an optimally tuned hybrid (PBE-based) gives (NH4)2Zn2P6O18·8H2O (space group #2) a tuned percentage of short-range HF exchange of 37.1 % and a Wannier spread Ω of the orbital used for tuning of 0.88 Å².